| compound | space group | functional | total magnetic moment per atom [μB/atom] |
|---|---|---|---|
| monoclinic Co3Ir6Sc2Zr | C2/m | DFT-PBEsol | 0.12 |